Calculated properties

the pyrazine-bridged coordination polymer [Mn(GeF₆)(C4H4N2)2] was studied in r2SCAN-D4 geometry with van der Waals radii, where its largest free sphere diameter D_f equals 3.71 Å. the −0.5% strained MOF Cd(pyz)2NbOF₅ was studied in r2SCAN-D4 geometry with van der Waals radii, where its largest free sphere diameter D_f equals 4.22 Å.